Calculated properties

crystal  case  theory  remark  XPS chemical shift ΔEb of the Zn 2p level relative to its mean in the defect-free film [eV]
amorphous InGaZnO4  Zn atom (neighbours O at 1.94, 1.95 and 2.02 Å; H at 1.66 Å; nearest metal Zn at 2.93 Å; 1.66 Å from the defect) at an O vacancy holding two H (charge 0; as two H on metals; the missing O was bonded to 3 In and 1 Zn; nearest metals In at 2.1 Å, In at 2.3 Å, Zn at 2.3 Å, In at 2.4 Å and Zn at 2.9 Å)  HSE06 ΔSCF on r²SCAN geometries  not checked against measurements; a learned potential made the glass; includes a lasting rearrangement of the glass  0.16